Computed values

Within PBEsol, Ta₃NbN₄ [C2] (+3.38% shear strain between [010] and [100]) (remark: doubtful) is found to have an electron band mass of 0.49 m0.

Within r2SCAN, Ge3Sn3N8 [P-6] (remark: without LO-TO splitting) is found to have a highest phonon wavenumber at q = 0 (without LO–TO splitting) of 870 1/cm.